* Ni3Cu (R-3m), (11-20) surface, 3.7 Å film: PBEsol density of states within about 0.2 eV of the Fermi level 1.481 states/eV per atom, spin polarisation near the Fermi level -73.70 %, largest spin moment on one atom 0.804 μB
* Ti6NO2 (P-31m): PBEsol density of states within about 0.2 eV of the Fermi level 0.671 states/eV per atom, shear modulus (Hill average) 104.9 GPa, Young's modulus (Hill average) 269.3 GPa, elastic constant C11 350.8 GPa, elastic constant C12 141.6 GPa, elastic constant C13 129.0 GPa
* Y2Cu2O5 (C2/m), (100) surface, 5.7 Å film: HSE06 density of states within about 0.2 eV of the Fermi level 0.211 states/eV per atom
* V5Pd (C2/m): MS-PBEl density of states within about 0.2 eV of the Fermi level 0.862 states/eV per atom
* Nb2Se (P4/nmm), sheet, 3 layers: rev-vdW-DF2 density of states within about 0.2 eV of the Fermi level 0.652 states/eV per atom
* BaMg2PtAu (I4mm): r2SCAN density of states within about 0.2 eV of the Fermi level 0.404 states/eV per atom
* BaCuZn2 (R3m), (11-20) surface, 8.6 Å film: HLE17 density of states within about 0.2 eV of the Fermi level 0.690 states/eV per atom
* YAgSn (P63mc): r2SCAN-L density of states within about 0.2 eV of the Fermi level 0.163 states/eV per atom
* ScNi2Al2 (P4/nmm), (100) surface, 3.8 Å film: r2SCAN density of states within about 0.2 eV of the Fermi level 0.642 states/eV per atom
* YCu4As2 (P42/mnm), (100) surface, 11.0 Å film: rMS-RPBEl density of states within about 0.2 eV of the Fermi level 0.251 states/eV per atom
* CoGa2Al6 (Immm), (001) surface, 12.5 Å film: HSE06 density of states within about 0.2 eV of the Fermi level 0.287 states/eV per atom
* BaCuGa2 (Cmcm), (001) surface, 7.1 Å film: r2SCAN density of states within about 0.2 eV of the Fermi level 0.769 states/eV per atom
* YCo2Ge2 (I4/mmm), (100) surface, 5.8 Å film: r2SCAN (remark: doubtful) density of states within about 0.2 eV of the Fermi level 0.816 states/eV per atom
* ThNiSi (I41md), (100) surface, 8.1 Å film: r2SCAN density of states within about 0.2 eV of the Fermi level 0.761 states/eV per atom
* MgPd2Ag6 (C2/m), (001) surface, 12.0 Å film: BLYP density of states within about 0.2 eV of the Fermi level 0.283 states/eV per atom
* Mg2InBi (Pmmn), (001) surface, 10.5 Å film: HSE06 (remark: doubtful) density of states within about 0.2 eV of the Fermi level 0.357 states/eV per atom